According to LAK on r²SCAN geometries, an O atom (bonded to 2 In and 1 Ga; 3.61 Å from the defect) at an O vacancy holding one H (charge +1; as H on metal; the missing O was bonded to 2 In and 1 Zn; nearest metals In at 1.7 Å, In at 2.4 Å, Ga at 3.1 Å, Zn at 3.3 Å and In at 3.6 Å) in low-density a-InGaZnO4 (ρ = 4.75 g/cm³) (remark: such values missed their lab check; a learned potential made the glass) has a C_Q(¹⁷O) of 4.06 MHz.